{"compound": "thortveitite-type Ca2As2O7", "method": "r2SCAN", "shear modulus [GPa]": 39, "modulus of elasticity [GPa]": 102}
{"compound": "Ac2MgHfSe6", "space_group": "P21/c, no. 14", "method": "r²SCAN+rVV10", "shear modulus [GPa]": 30, "modulus of elasticity [GPa]": 78}
{"compound": "WMo2Fe3Ge3", "space_group": "P3m1, no. 156", "method": "r2SCAN", "shear modulus [GPa]": 110, "modulus of elasticity [GPa]": 284}
{"compound": "TaMoAs", "space_group": "P4/nmm, no. 129", "method": "r²SCAN+rVV10", "shear modulus [GPa]": 107, "modulus of elasticity [GPa]": 253}
{"compound": "Co2GaSb", "space_group": "P21, no. 4", "method": "r²SCAN+rVV10", "shear modulus [GPa]": 68, "modulus of elasticity [GPa]": 175}
{"compound": "Mg2Ir2Zn", "space_group": "I4/mmm, no. 139", "method": "r2SCAN", "shear modulus [GPa]": 65, "modulus of elasticity [GPa]": 161}
{"compound": "LuTi5Pt5AuGe6", "space_group": "Pmm2, no. 25", "method": "r2SCAN", "shear modulus [GPa]": 61, "modulus of elasticity [GPa]": 161}
{"compound": "Mg7Zn8AlOF31", "space_group": "Cm, no. 8", "method": "r²SCAN+rVV10", "shear modulus [GPa]": 44, "modulus of elasticity [GPa]": 118}
{"compound": "Sb4Si3O12", "space_group": "I-43d, no. 220", "method": "r2SCAN", "shear modulus [GPa]": 46, "modulus of elasticity [GPa]": 98}
{"compound": "K12Cd5BeTe11", "space_group": "P1, no. 1", "method": "r²SCAN+rVV10", "shear modulus [GPa]": 7, "modulus of elasticity [GPa]": 18}
{"compound": "CdSiAs2", "space_group": "P-4m2, no. 115", "method": "r²SCAN+rVV10", "shear modulus [GPa]": 30, "modulus of elasticity [GPa]": 79}
{"compound": "MoIrPt7", "space_group": "Fmm2, no. 42", "method": "LDA", "shear modulus [GPa]": 113, "modulus of elasticity [GPa]": 302}